Simulation summary

Q: What does HSE06 ΔSCF on r²SCAN geometries give for a Zn atom (neighbours O at 1.98, 2.03, 2.04 and 2.14 Å; H at 1.71 Å; nearest metal Ga at 2.84 Å; 1.71 Å from the defect) at interstitial H (charge -1; as H on metal; nearest metals Zn at 1.7 Å, Ga at 1.8 Å, Zn at 2.7 Å, Ga at 2.9 Å and Zn at 3.0 Å) in amorphous InGaZnO4 (remark: not checked against measurements; a learned potential made the glass; usually not the lowest form at this charge; without the cell's charged background, about 0.2 eV higher per unit of positive charge)?
A: The ΔBE(Zn 2p) relative to the Zn mean in the defect-free film is -0.14 eV.